First-principles data

- dissociative electron attachment to gas-phase SbH2Cl yielding SbH2⁻ + Cl: r2SCAN-D4//ωB97X-D3(BJ) (remark: not checked against measurements) thermodynamic threshold (T = 0 K) 1.92 eV
- α-stannous oxide [P4/nmm], substitutional rhenium on the tin site, μi = μi(pure element) for every species: r2SCAN+rVV10 with HSE06 band edges (remark: an unsure finite-size correction; not checked against measurements) defect formation enthalpy with the Fermi energy at midgap 3.68 eV, favoured charge state with the Fermi energy at the middle of the band gap 0.00 e
- GeH4 adsorbed on OH-terminated amorphous SiO2 (4.1 OH nm⁻²), intact molecule, surface coverage 0.69 nm^-2: r2SCAN+rVV10 (remark: one small patch, and a learned potential made the glass; the surface is metastable, as it has a lower form) shortest non-bonded adsorbate Ge to surface O distance 3.29 Å, largest change in Ge–H bond distance upon adsorption 0.011 Å
- gaseous InBr3(PMe3), name: tribromo(trimethylphosphine)indium: ωB97X-D3(BJ) zero-point energy EZP 3.203 eV